| crystal | space group | system | theory | remark | result | observed |
|---|---|---|---|---|---|---|
| LiMn<sub>2</sub>P<sub>2</sub>O<sub>8</sub> | #4 | - | r²SCAN+U shifted to the HSE06 gap | - | coefficient of direct absorption for 589 nm light 3.5 per μm; η<sub>max</sub> of an ideal 0.5 μm thick solar cell (direct transitions only) 22.0 % | - |
| F-43m GaAs (100) on top of I-42d ZnSnP<sub>2</sub> (100), lattice match 2 | - | - | r²SCAN+rVV10 | not checked against measurements | VBO (GaAs relative to ZnSnP<sub>2</sub>) 0.20 eV; CBO (GaAs relative to ZnSnP<sub>2</sub>) -0.17 eV | the interface of GaAs with ZnSnP2: valence band offset = 0.13 eV (GaAs's edge is the higher), conduction band offset = 0.03 eV (in size, staggered gaps) |
| HfCrN<sub>2</sub> | #141 | - | r²SCAN + SOC | - | orbital moment of Cr for c-axis magnetisation -0.013 μB; orbital moment of Hf for c-axis magnetisation -0.015 μB; local orbital moment on Hf for spin quantisation along the a axis -0.015 μB | - |
| VRuSe<sub>4</sub> | #1 | - | r²SCAN+rVV10 | - | Bader partial charge averaged over Ru sites 0.37 e; Bader partial charge averaged over V sites 1.39 e; Bader partial charge averaged over Se sites -0.44 e | - |
| ZrNbMn2 | P4/mmm | - | r²SCAN | - | universal anisotropy index A^U 0.06 | - |
| Sc6IrSb2 | P-62m | 193Ir Mössbauer spectrum | r²SCAN | - | Ir Mössbauer ΔE<sub>Q</sub> 3.25 mm/s; iridium electric field gradient (V<sub>zz</sub>) 21.1 ×10²¹ V/m²; quadrupole asymmetry parameter for iridium 0.00 | - |
| Ir<sub>2</sub>LaSi<sub>2</sub>N | #139 | - | r²SCAN | - | unsigned quadrupole coupling constant (QCC) of Ir 83.2 MHz; highest pure quadrupole resonance frequency of iridium 41.6 MHz | - |
| HgBaSiSe<sub>4</sub> | #40 | - | r²SCAN+rVV10 | - | unsigned quadrupole coupling constant (QCC) of Hg 217 MHz; highest pure quadrupole resonance frequency of mercury 112 MHz | - |
| TcCs<sub>2</sub>BrCl<sub>5</sub> | #107 | - | r²SCAN + SOC | - | orbital moment of Tc for c-axis magnetisation -0.024 μB; orbital moment of Br for c-axis magnetisation 0.005 μB; local orbital moment on Tc for spin quantisation along the a axis -0.004 μB | - |
| HgAuCs<sub>2</sub>Cl | #129 | - | r²SCAN+rVV10 | - | unsigned quadrupole coupling constant (QCC) of Hg 8.37 MHz; highest pure quadrupole resonance frequency of mercury 4.19 MHz | - |
| Ga<sub>3</sub>AuPd | #71 | 197Au Mössbauer spectrum | r²SCAN | - | Au Mössbauer ΔE<sub>Q</sub> -0.68 mm/s; gold electric field gradient (V<sub>zz</sub>) -6.08 ×10²¹ V/m²; quadrupole asymmetry parameter for gold 0.61 | - |
| AlZn<sub>6</sub>Ba<sub>12</sub> | #204 | - | r²SCAN | - | barium electric field gradient (V<sub>zz</sub>) 6.64 ×10²¹ V/m²; quadrupole asymmetry parameter for barium 0.49; unsigned quadrupole coupling constant (QCC) of Ba 37.9 MHz; highest pure quadrupole resonance frequency of barium 19.7 MHz; zinc electric field gradient (V<sub>zz</sub>) -3.22 ×10²¹ V/m²; quadrupole asymmetry parameter for zinc 0.91 | - |
| Sr8Mg2Au | C2/m | - | r²SCAN | - | unsigned quadrupole coupling constant (QCC) of Au 235 MHz; highest pure quadrupole resonance frequency of gold 127 MHz | - |
| C<sub>14</sub>H<sub>8</sub>ClCrHgNO<sub>3</sub> | #4 | - | r²SCAN+rVV10 | - | mercury electric field gradient (V<sub>zz</sub>) -71.2 ×10²¹ V/m²; quadrupole asymmetry parameter for mercury 0.48; unsigned quadrupole coupling constant (QCC) of Hg 667 MHz; highest pure quadrupole resonance frequency of mercury 346 MHz | - |
| Y2CoPt3Si4 | P-4m2 | - | r²SCAN + SOC | - | magnetocrystalline anisotropy energy per unit volume 1.02 MJ/m³; magnetocrystalline anisotropy (MCA) 1.1 meV per magnetic atom | - |
| TaO<sub>2</sub> | #88 | - | HSE06 + SOC | - | intrinsic conductivity per unit relaxation time (σ/τ) at T = 600 K 3.2e-05 ×10¹⁸ per Ω m s | - |
| CaRuIrP2 | I-4m2 | - | r²SCAN | - | ruthenium electric field gradient (V<sub>zz</sub>) -2.43 ×10²¹ V/m² | - |
| IrCoCr<sub>2</sub> | #25 | - | r²SCAN | - | iridium electric field gradient (V<sub>zz</sub>) -9.35 ×10²¹ V/m²; quadrupole asymmetry parameter for iridium 0.90 | - |
| Yb3Ge5 on InP(110) | - | - | r²SCAN | - | specific interfacial energy 0.00 J m⁻² | - |
| VCsO<sub>3</sub> | #57 | T/K = 300 | r²SCAN | - | wavenumber below which modes carry 50% of the heat in a polycrystal with 100 nm grains 238 cm-1 | - |
| NiCoSc | #74 | - | r²SCAN + SOC | - | orbital moment of Sc for c-axis magnetisation -0.007 μB | - |
| InRuLa<sub>3</sub> | #2 | - | r²SCAN | - | ruthenium electric field gradient (V<sub>zz</sub>) -18.4 ×10²¹ V/m²; quadrupole asymmetry parameter for ruthenium 0.75; unsigned quadrupole coupling constant (QCC) of Ru 205 MHz; highest pure quadrupole resonance frequency of ruthenium 56.5 MHz; indium electric field gradient (V<sub>zz</sub>) 5.56 ×10²¹ V/m²; quadrupole asymmetry parameter for indium 0.59 | - |
| amorphous germanium-tellurium (12 at.% Ge and 88 at.% Te) | - | - | r²SCAN+rVV10 | a learned potential made the glass; the Young's modulus and mean coordination missed their lab checks | average nearest-neighbor bond length 2.761 Å | - |
| LaFeAsO | P4/nmm | (102) surface, ending in FeO over As, from the bulk band edges | HSE | - | surface IP 4.25 eV | - |